DFT results

Compound; Symmetry; Case; Functional; Remark; me* [m_e]
Zn5S2SeTe2; R3m; -; PBEsol; doubtful: the gap is so narrow that the bands may be inverted; 0.10
InAl3Sb4; Amm2; ε_[001] = +1%, uniaxial; GLLB-SC; doubtful; 0.16
AlB3N3As; Pmm2; -; revPBE+D3(BJ); -; 0.58
GaAlP2; P3m1; ε_[0001] = +1%, uniaxial; PBE+D3(BJ); -; 0.29
Cu2InScO4; P-3m1; -; PW91; -; 0.48
WMoSe2Te2; Imm2; -; rSCAN; -; 0.50
Al2AsSb; Pmn2_1; ε_[010] = -4.5%, uniaxial; GLLB-SC; doubtful; 0.33
RbK2Mn2F7; I4/mmm; (001) plane strained biaxially by +1.5%; vdW-DF; not the ground state; 3.16